Simulation summary

crystal & symmetry & case & method & remark & result \\
\hline
monoclinic HfO2 & P21/c & Ca on Hf's site next to interstitial H, net spin 0 μB at charge +1 and 1 μB at charge 0, in a metastable form at charge 0 & hybrid DFT (HSE06) & one charge is never the lowest (negative U); such energies were too low in their lab check & photon energy of vertical emission on electron capture at charge +1, if radiative 0.24 eV \\
AlCl3 adsorbed on the CH3O-precovered Al-terminated Al3Ta(110) surface (8.6 CH3O/nm²) & - & periodic surface cell of 1.4 square nanometres & RPBE//rev-vdW-DF2 & the same calculation in rev-vdW-DF2 missed its lab check on clean surfaces; the surface itself rearranges; the layer rearranges into a lower form than its reference; it may split as it lands & ΔE_ads (negative for stable adsorption) 0.14 eV \\